Q: What does r2SCAN+rVV10 give for the reaction C-H* + RuO4 → C-(RuO4·H)* at a full inhibitor layer of butyltrihydroxysilane (bound by Si(nBu)(OH)3 → SiC4H11O3* + H*; 2.8 per nm²) on SiOCH, modeled as methylated amorphous SiO2 with 2.8 Si-CH3 and 1.4 OH per nm² (1.45 nm² periodic slab model) (remark: an unconfirmed saddle; one patch of a glass that a learned potential made; the slab may have a lower form)?
A: The H–O distance of the forming or breaking bond in the activated complex is 1.11 Å, the O–C distance of the forming or breaking bond in the activated complex is 2.14 Å and the C–H distance of the forming or breaking bond in the activated complex is 1.51 Å.

Q: What does r2SCAN+rVV10 give for the reaction O-H* + Hf(OtBu)4 → O-Hf(OtBu)3* + tBuOH (Hf(OtBu)4 = tetrakis(tert-butoxo)hafnium) at a full inhibitor layer of (dimethylamino)trimethylsilane (bound by SiMe3(NMe2) + H* → SiC3H9* + C2H7N; 2.5 per nm²), less one molecule per cell, on amorphous HfO2 with 6.7 OH/nm² (1.19 nm² periodic slab model) (remark: one patch of a glass that a learned potential made)?
A: The shorter of the two reacting H-O distances at the TS is 1.21 Å, the longer active H-O distance in the transition state is 1.22 Å, the shorter of the two reacting Hf-O distances at the TS is 2.18 Å and the longer active Hf-O distance in the transition state is 2.22 Å.